First-principles data

HgCd4S3Se2 (#44)
functional: HSEsol
calculated smallest direct gap: 1.250 eV

HgIn2Se2Te2 (C2), Pb substituting for In (site 1 of 2), 1 in 10
functional: PBEsol
remark: doubtful
net spin magnetic moment per cell: 0.484 μB
largest single-site spin moment (m_max): 0.065 μB

GdSI, freestanding sheet
functional: optPBE-vdW
largest single-site spin moment (m_max): 6.754 μB

FrNaTe (P4/nmm)
functional: HSE06
length of lattice vector a: 5.365 Å
unit cell dimension c: 8.735 Å
ρ: 4.935 g cm⁻³
mean nearest-neighbour (NN) spacing: 3.458 Å
average distance from Na to its 4 nearest neighbors: 3.182 Å

Pt4LuY3Li4Ge4 (#215)
functional: vdW-DF2
hole eff. mass (directional harmonic avg.): 0.214 m₀

SnZnCu2S4 (#112)
functional: PBEsol
calculated electronic gap between occupied and empty levels: 0.090 eV

K2S2O5 (#11), neutral oxygen monovacancy (site 1 of 3), 36-atom simulation cell
functional: HISS
calculated max. energy gap near EF: 4.159 eV
calculated electronic gap between occupied and empty levels: 4.159 eV

Ru7Sc4Ge6 (#229), arsenic dopant on a germanium site, substitution level 1/12
functional: r2SCAN
substitution energy: -0.70 eV